We ran MACE-MPA-0 (machine-learned potential) on CaF2-type Al$_{2}$Pt (ε_[111] = +2%, uniaxial) and found that its E(ε) − E(0) is 2.489 meV per atom and its uniaxial stress σ (positive in tension) is 2.240 GPa.
When Na2VS2F in C2/m (+2.25% shear strain between [010] and [100]) is calculated with MACE-MPA-0 (machine-learned potential), the E(ε) − E(0) is 0.760 meV per atom and the shear stress σ$_{s}$ is 0.647 GPa.
We ran PBEsol+D3(BJ) on In$_{2}$CuAgS$_{4}$ in I$\bar{4}$2m, tetragonal (shear strain of +2.25% between the [001] and [110] directions) and found that its E(ε) − E(0) is 0.898 meV per atom and its shear stress σ$_{s}$ is 0.603 GPa.
We ran SOGGA11 on Cd$_{5}$ZnHg$_{6}$Se$_{4}$Te$_{8}$ in Fmm2, orthorhombic (shear strain of +3.6% between the [100] and [010] directions) and found that its E(ε) − E(0) is 1.297 meV per atom and its shear stress σ$_{s}$ is 0.324 GPa.
When SrNaSb in P6$_{3}$/mmc, hexagonal (ε_[1$\bar{1}$00] = +1%, uniaxial) is calculated with GGA-PBEsol, the E(ε) − E(0) is 0.171 meV per atom and the uniaxial stress σ (positive in tension) is 0.184 GPa.
We ran PET-OMat-S (machine-learned potential) on Ti2NbTe4 in C2/m (+1.5% biaxial strain in the (001) plane) and found that its E(ε) − E(0) is 3.848 meV per atom and its average of the two in-plane principal stresses (tension taken as positive) is 1.589 GPa.
We ran PET-MAD-S 1.6 (machine-learned potential) on BiHfMg$_{2}$O$_{6}$ in R3, rhombohedral (+2.4% (0001) biaxial strain, out-of-plane dimension fixed) and found that its E(ε) − E(0) is 15.20 meV per atom and its average of the two in-plane principal stresses (tension taken as positive) is 8.194 GPa.
We ran r2SCAN+D3(BJ) on Ag$_{2}$LiPCl$_{6}$ in R3, rhombohedral (-3% (0001) biaxial strain, out-of-plane dimension fixed) and found that its E(ε) − E(0) is 5.100 meV per atom and its average of the two in-plane principal stresses (tension taken as positive) is -0.749 GPa.
We ran SG4 on β-Sn in I41/amd (+2.4% uniaxial strain along [001]) (remark: doubtful) and found that its E(ε) − E(0) is 3.217 meV per atom.
We ran rev-vdW-DF2 on AlGaS$_{3}$ in Cmc2$_{1}$, orthorhombic (biaxial ε$_{∥}$ = -1.5%, (010) plane) and found that its E(ε) − E(0) is 5.308 meV per atom and its average of the two in-plane principal stresses (tension taken as positive) is -2.813 GPa.
When NiLaO$_{3}$ in R$\bar{3}$c, rhombohedral (ε_[1$\bar{1}$00] = -1.2%, uniaxial) is calculated with r²SCAN (remark: doubtful: the cells may differ in a second way, such as a distortion that only some of them made, so their differences needn't come from the stated change), the E(ε) − E(0) is -0.046 meV per atom and the uniaxial stress σ (positive in tension) is -0.463 GPa.
When Zn$_{2}$Cd$_{5}$Se$_{2}$Te$_{5}$ in R3m, rhombohedral (ε_[0001] = +0.8%, uniaxial) is calculated with SevenNet-0 (machine-learned potential), the E(ε) − E(0) is 0.288 meV per atom and the uniaxial stress σ (positive in tension) is 0.356 GPa.
When 1T-PtS2 in P-3m1 (+3% biaxial strain in the (10-10) plane) is calculated with rVV10, the E(ε) − E(0) is 10.91 meV per atom and the average of the two in-plane principal stresses (tension taken as positive) is 3.185 GPa.
We ran r²SCAN on Al$_{2}$PtIrMg$_{4}$ in P$\bar{6}$m2, hexagonal (biaxial ε$_{∥}$ = -2%, (0001) plane) and found that its E(ε) − E(0) is 11.91 meV per atom and its average of the two in-plane principal stresses (tension taken as positive) is -5.644 GPa.
We ran CHGNet 0.3.0 (machine-learned potential) on C40 VSi2 in P6222 (+1% biaxial strain in the (11-20) plane) and found that its E(ε) − E(0) is 1.300 meV per atom and its average of the two in-plane principal stresses (tension taken as positive) is 1.788 GPa.
We ran PET-OMat-S (machine-learned potential) on Rh$_{2}$FeS$_{4}$ in P$\bar{1}$, triclinic (ε_[001] = +1%, uniaxial) and found that its E(ε) − E(0) is 0.684 meV per atom and its uniaxial stress σ (positive in tension) is 1.288 GPa.
When RuZr$_{2}$Ge$_{2}$ in P4/mbm, tetragonal (ε_[110] = -0.5%, uniaxial) is calculated with MACE-MPA-0 (machine-learned potential) (remark: doubtful: it relaxed to a cell whose proportions differ from the given one's by over 8%), the E(ε) − E(0) is 0.256 meV per atom and the uniaxial stress σ (positive in tension) is -0.954 GPa.
We ran r2SCAN+D3(BJ) on C$_{3}$H$_{5}$N$_{9}$ in P$\bar{1}$, triclinic (biaxial ε$_{∥}$ = -2%, (001) plane) and found that its E(ε) − E(0) is 1.209 meV per atom and its average of the two in-plane principal stresses (tension taken as positive) is -1.033 GPa.
We ran PBEsol+D3(BJ) on cubic LaAlO3 in Pm-3m (+2% biaxial strain in the (001) plane, other dimensions held) and found that its E(ε) − E(0) is 12.66 meV per atom and its average of the two in-plane principal stresses (tension taken as positive) is 9.069 GPa.
When SiF$_{4}$ in C2/c, monoclinic (biaxial ε$_{∥}$ = +2%, (001) plane) is calculated with vdW-DF-C09, the E(ε) − E(0) is 1.509 meV per atom and the average of the two in-plane principal stresses (tension taken as positive) is 0.948 GPa.
When Cd$_{3}$Ag$_{3}$Mg$_{2}$ in P$\bar{6}$m2, hexagonal (ε_[1$\bar{1}$00] = +0.8%, uniaxial) is calculated with PET-OMAD-S (machine-learned potential), the E(ε) − E(0) is 0.296 meV per atom and the uniaxial stress σ (positive in tension) is 0.634 GPa.
We ran SevenNet-l3i5+D3(BJ) (machine-learned potential) on Bi$_{3}$ScSb$_{2}$Te$_{9}$ in P3m1, trigonal (ε_[11$\bar{2}$0] = +1%, uniaxial) and found that its E(ε) − E(0) is 0.340 meV per atom and its uniaxial stress σ (positive in tension) is 0.340 GPa.
When SnPt$_{4}$Sc$_{5}$ in P4/mmm, tetragonal (ε_[100] = +2.4%, uniaxial) is calculated with MACE-MPA-0 (machine-learned potential), the E(ε) − E(0) is 1.969 meV per atom and the uniaxial stress σ (positive in tension) is 1.417 GPa.
When Co$_{5}$Ir$_{2}$ in R$\bar{3}$m, rhombohedral (+2.25% (0001) biaxial strain, out-of-plane dimension fixed) is calculated with GGA-PBEsol (remark: doubtful), the E(ε) − E(0) is 23.16 meV per atom.